formula, symmetry, functional, result
Cs₂H₂F, C2/m, r²SCAN+rVV10 shifted to the HSE06 gap, onset of direct absorption at 1 per μm 3.59 eV; calculated onset above band gap 0.30 eV; onset of direct absorption at 10 per μm 4.28 eV; direct absorption at 589 nm 0.00 per μm; efficiency of an ideal solar cell 0.5 μm thick by direct absorption 0.7 %
TiCu4ZnAl2, I41/amd, DFT-r2SCAN, quadrupole coupling size (Cu) 8.59 MHz; highest NQR line (Cu) 4.39 MHz; field gradient Vzz (Zn) 0.48 ×10²¹ V/m²; field gradient's asymmetry (Zn) 0.00; quadrupole coupling size (Zn) 1.41 MHz; highest NQR line (Zn) 0.423 MHz